Calculated properties

When Ge on Ga's site next to Li on Ga's site in wurtzite GaN (space group P63mc) (charge 0, spin 1/2, about Cs symmetry, nucleus: N with 4 Ga at 1.94 to 1.96 Å, 2.99 Å from the atom with the most spin, mean of 2 alike) is calculated with r2SCAN on HSE06 geometries, the ¹⁴N nuclear quadrupole coupling constant is 0.24 MHz and the Voronoi atomic spin population ρ is 0.049 electrons.
We ran r2SCAN on HSE06 geometries on interstitial N adjacent to an Y dopant on an Al site (Nᵢ–Y_{Al}) in wurtzite aluminum nitride (space group P6₃mc) (charge +2, spin 1/2, about C1 symmetry, nucleus: N with 1 N at 1.19 Å, 1 Al at 1.88 Å and 1 Y at 2.35 Å, part of the defect and with the most spin) and found that its ¹⁴N nuclear quadrupole coupling constant is 4.23 MHz and its Voronoi atomic spin population ρ is 0.520 electrons.
We ran r2SCAN on HSE06 geometries on a N vacancy defect adjacent to antisite B on the N sublattice (Vac_{N}–B_{N}) in hexagonal boron nitride (at the measured lattice, charge 0, spin 1/2, about Cs symmetry, nucleus: N with 3 B at 1.39 to 1.44 Å, 2.51 Å from the atom with the most spin) and found that its ¹⁴N nuclear quadrupole coupling constant is -1.05 MHz and its Voronoi atomic spin population ρ is 0.039 electrons.
When an Os dopant on a Si site (Os_{Si}) in beta-silicon nitride (charge +2, spin 1, about Cs symmetry, nucleus: N with 2 Si at 1.76 to 1.79 Å and 1 Os at 1.86 Å, 1.86 Å from the atom with the most spin, mean of 2 alike) is calculated with PBEsol on HSE06 geometries (remark: the ground state is unsure; the sign means little, as η is near 1), the ¹⁴N nuclear quadrupole coupling constant is -1.57 MHz.
We ran r2SCAN on HSE06 geometries on a N dopant on an O site adjacent to a Ge dopant on an Al site (N_{O}–Ge_{Al}) in sapphire (alumina) (charge +1, spin 1/2, about C1 symmetry, nucleus: N with 1 Ge at 1.85 Å and 3 Al at 1.92 to 2.10 Å, part of the defect and with the most spin) and found that its ¹⁴N nuclear quadrupole coupling constant is 5.17 MHz and its Voronoi atomic spin population ρ is 0.793 electrons.